First-principles data

Sc6AlSn (P4/mmm, no. 123), Sb on the Sn site (Sb_Sn), sublattice concentration 1/4 by r2SCAN+SOC (remark: doubtful: it includes the strain energy of another functional's geometry) -> energy of substitution -0.25 eV
Ru2Ni5Ge2Si2 (P3m1, no. 156), Cu on the Ni site (Cu_Ni) (next to 1 Ge, 3 Ni, 6 Ru and 4 Si), sublattice concentration 1/15 by optB86b-vdW (remark: doubtful: it includes the strain energy of another functional's geometry) -> energy of substitution 0.69 eV
CuZn8 (I4/mmm, no. 139), Mg on the Zn site (Mg_Zn) (next to 2 Cu and 10 Zn), sublattice concentration 1/24 by PBEsol -> energy of substitution -0.07 eV
TaW7 (P-4m2, no. 115), Zr on the Ta site (Zr_Ta), sublattice concentration 1/4 by SevenNet-0 (machine-learned potential) -> energy of substitution 0.87 eV